Simulation summary

compound & space group & case & functional & remark & result \\
\hline
monoclinic KAuBr$_3$ & #12 & (100) facet, 10.8 Å film & hybrid DFT (HSE06) & - & conduction band minimum below the vacuum level 4.94 eV \\
orthorhombic In$_6$AlSb$_7$ & #44 & neutral vacant indium site (Va$_{In}$) (site 2 of 3), 28-atom cell & TM & doubtful & total spin moment m$_s$ of the cell 0.049 μ_B; highest spin magnetic moment among all atomic sites 0.008 μ_B \\
trigonal Sn$_4$S$_3$SeTe$_4$ & #156 & bismuth on the tin site (Bi$_{Sn}$) (site 1 of 4), 1 in 12 & HSE12s & - & density of states N(E) averaged over approximately E$_F$ ± 0.4 eV 0.211 states/eV per atom \\
KZnAs & P-6m2 & Si substituting for As, 1 in 12 & DFT (r2SCAN) & - & lattice parameter a 4.189 Å; lattice parameter c 5.220 Å; avg. dopant–NN distance (3 neighbors) 2.352 Å; change in average atomic volume 0.220 % \\
hexagonal RbLiCrO$_4$ & #173 & zinc on the lithium site (Zn$_{Li}$), 1 in 6 & hybrid DFT (HSE06) & doubtful: it includes the strain energy of another functional's geometry & energy of substitution 2.26 eV \\
trigonal Sn$_3$WSe$_8$ & #164 & - & rVV10 & - & E$_{form}$ -0.27 eV atom⁻¹ \\
orthorhombic lanthanum diselenide & #28 & phosphorus on the selenium site (P$_{Se}$) (site 1 of 4), 1 in 16 & SOGGA & - & calculated energy separation between the highest filled and lowest empty states 0.000 eV \\
monoclinic CdPbSn$_2$Be$_2$Se$_6$ & #6 & - & PET-OMat-S (machine-learned potential) & - & volume per atom 27.3 Å³/atom \\